compound & space group & system & method & remark & result \\
\hline
Au$_4$In$_3$Sb & Pmm2, orthorhombic & Hg dopant on an Au site (next to 2 Au, 3 In and 4 Sb), 1 of 16 replaced & SCAN+rVV10 & doubtful: it includes the strain energy of another functional's geometry & substitutional energy 0.55 eV \\
CuCd$_2$InSe$_4$ & Cm, monoclinic & (010) surface plane, d$_{slab}$ = 4.2 Å & PET-OMAD-S (machine-learned potential) & - & surface energy σ 0.29 J m-2 \\
ordered Mg$_{0.5}$Zn$_{0.5}$Se & Pna2$_1$, orthorhombic & - & GAM & - & m$_e$* 0.16 m0 \\
tetragonal SrCuO$_2$ & - & Ir dopant on a Sr site, 1 of 8 replaced & LDA & - & average DOS within approximately ±0.4 eV of the Fermi level 0.160 states/eV per atom \\
MgCu$_5$ & P6/mmm, hexagonal & neutral Cu vacancy (12-fold site), 36-atom host supercell & r2SCAN+rVV10 & - & average DOS within approximately ±0.4 eV of the Fermi level 0.325 states/eV per atom \\
Al4Zr2C5 & C2/m & Pb substituting for Al (site 1 of 2), 1 in 12 & PET-OMat-S (machine-learned potential) & - & substitutional energy 3.92 eV \\
MgPbSe2 & C2/m & (100) surface, 10.1 Å film & MS1 & - & ionization energy 3.95 eV \\
PbFCl-type NdSF & - & (100) surface plane, d$_{slab}$ = 5.8 Å & r²SCAN & doubtful: the cell isn't fully relaxed & ionization energy 5.49 eV \\
HfZrNi4 & F-43m & neutral Hf-on-Ni antisite, 24-atom cell & PBEsol & - & average DOS within approximately ±0.4 eV of the Fermi level 0.897 states/eV per atom \\
TaNbW2Mo4 & P2/m & - & PBEsol & - & bulk modulus 270 GPa \\
Ba$_5$As$_2$ & C2/c, monoclinic & (001) surface plane, d$_{slab}$ = 8.6 Å & r²SCAN & - & surface energy σ 0.44 J m-2 \\
Mg2YBiO6 & R3 & W substituting for Bi, 1 in 4 & vdW-DF-C09 & doubtful: it includes the strain energy of another functional's geometry & substitutional energy -5.85 eV \\
Mg$_2$Ga & P6$_3$/mmc, hexagonal & - & v2-sregTM & - & average DOS within approximately ±0.2 eV of the Fermi level 0.372 states/eV per atom \\
Zn5STe4 & Imm2 & (100) surface, 6.3 Å film & MACE-MPA-0 (machine-learned potential) & - & surface energy σ 0.22 J m-2 \\
Cd$_4$Hg$_4$S$_5$Te$_3$ & Pm, monoclinic & - & B3PW91 & - & calculated occupied-unoccupied gap 0.000 eV \\
Hg$_5$O$_4$Cl$_2$ & Ibam, orthorhombic & neutral Hg vacancy (site 3 of 3), 44-atom host supercell & PBEsol & doubtful: the moment doesn't fit the electron count, so bands are partly filled on this k-mesh & total spin moment m$_s$ of the cell 1.275 μB; largest single-site spin moment (m$_{max}$) 0.133 μB \\
Ni$_3$Fe & P4/mmm, tetragonal & (110) surface plane, d$_{slab}$ = 5.2 Å & r²SCAN & - & calculated energy band gap 0.00 eV \\
RbKSrCr2O8 & R3m & - & PBEsol & - & formation enthalpy -2.24 eV/atom \\
LaSc$_2$BiO$_6$ & Pmm2, orthorhombic & - & r²SCAN & - & a 3.824 Å; b-axis lattice constant 7.814 Å; lattice constant c 5.003 Å \\
In4HfSn2O12 & P1 & - & r²SCAN & - & m$_e$* 0.25 m0 \\
MnFeSi$_2$ & Fm-3m, cubic & Cu dopant on a Mn site, 1 of 8 replaced & r²SCAN & - & substitutional energy 0.50 eV \\
Sc$_2$ZnAl$_3$ & P6$_3$/mmc, hexagonal & - & HISS & - & average DOS within approximately ±0.4 eV of the Fermi level 0.519 states/eV per atom \\
La$_2$Ni$_3$P$_4$ & P-4m2, tetragonal & Co dopant on a Ni site (site 3 of 3), 1 of 12 replaced & r²SCAN & - & a 4.027 Å; lattice constant c 9.236 Å; mean distance between the dopant and its 4 nearest neighbours 2.265 Å; atomic volume change ΔΩ/Ω$_0$ -0.155 % \\
Ti$_3$CN$_2$ & P4/nmm, tetragonal & - & HSE06 & - & average DOS within approximately ±0.4 eV of the Fermi level 0.273 states/eV per atom \\
BaAg$_2$SnTe$_3$Se & P1, triclinic & - & MACE-MPA-0 (machine-learned potential) & - & bulk modulus 20 GPa \\
TlAsTe$_2$ & R3m, rhombohedral & (11-20) surface plane, d$_{slab}$ = 8.3 Å & HSE03 & - & CBM depth below vacuum 3.62 eV \\
HCrO2 & Cc & neutral H vacancy, 32-atom cell, from the pure elements & r²SCAN & - & formation energy 1.64 eV \\
FeB-type hafnium monosilicide & - & neutral Si self-interstitial, 32-atom host supercell & r²SCAN & - & greatest distance moved by any host atom 0.316 Å \\
In$_2$GaAl$_4$P$_7$ & Cm, monoclinic & - & HISS & - & calculated largest gap near E$_F$ 2.432 eV; calculated occupied-unoccupied gap 2.432 eV \\
Hf3S & I-4 & - & HSE06 & - & calculated energy band gap 0.00 eV \\
Mg$_{12}$S$_{10}$TeSe & C2, monoclinic & - & r²SCAN & - & formation enthalpy -1.58 eV/atom \\
WTi$_3$C$_4$ & I4/mmm, tetragonal & - & PBEsol & - & average DOS within approximately ±0.4 eV of the Fermi level 0.293 states/eV per atom \\